Simulation summary

1. chalcopyrite CuGaTe2 in I-42d: MS1 calculated bandgap 0.45 eV [expt.: band gap 1.18 eV (chalcopyrite)]
2. Mo7 W5 in #10, under biaxial strain of -2% in the (001) plane: r2SCAN meta-GGA unit cell dimension a 5.363 angstrom, b-axis length 4.389 angstrom, unit cell dimension c 7.886 angstrom, mass density 14.23 g/cm^3, ⟨d_NN⟩ 2.680 angstrom, minimum first-shell distance around Mo 2.679 angstrom
3. Mg1 O16 P4 Sn2 Zn1 in #12: SevenNet-0 (machine-learned potential) formation energy per atom -2.12 eV atom⁻¹
4. C20H8Cl4N2 in P21/c, at 4 GPa: rVV10 lowest ω_opt(Γ) (< 0 if imaginary) 36.62 cm-1
5. Hg3 Pb1 Te4 in #221: MACE-MPA-0 (machine-learned potential) cell volume per atom 31.4 Å³ per atom
6. Au1 La1 O8 S1 Se1 in #156: DFT (PBEsol) (remark: doubtful) hole eff. mass (directional harmonic avg.) 4.812 m_e
7. Fe1 Ni5 in #65: PET-OMat-S (machine-learned potential) formation energy per atom -0.06 eV atom⁻¹
8. Al1 Ga1 S2 Se1 in #8: HSE12 calculated bandgap 2.40 eV